Simulation summary

Formula; Space group; Theory; Mean ε2 over 800–2500 nm (interband only, no Drude term)
tetragonal ZrRh2Pd; #123; r²SCAN; 33